{"formula": "triclinic MgIn3Bi", "sg": "P-1", "xc": "r2SCAN+rVV10", "remark": "metallic, and in good metals electrons carry most of the heat", "K/μ": 4.16, "speed of longitudinal sound waves [km/s]": 2.70, "vt [km/s]": 1.15, "mean sound velocity vm [km/s]": 1.30, "Debye characteristic temperature [K]": 130, "κL,min [W/m-K]": 0.32}